Compound & Theory & S-N bond length to the leaving ligand in the reactant [angstrom] & Total Wiberg-Mayer bond order to the dissociating ligand & Reciprocal of the compliance constant of the bond that breaks [N/m] & net charge on the dissociating ligand in the undissociated reactant from Bader analysis [e] & De to unrelaxed fragments [kJ mol⁻¹] \\
\hline
gas-phase reaction S(NH2)2 → S(NH2) + NH2 & PBE0-D3(BJ) & 1.672 & 0.99 & 337 & -0.47 & 277 \\